Calculated properties

According to HSE06, Cu6TaNbTe8 [P-4m2, #115] (wavelength: 270) has a n(270 nm, HSE06) of 2.11 and a birefringence at 270 nm from the HSE06 band structure of 0.014.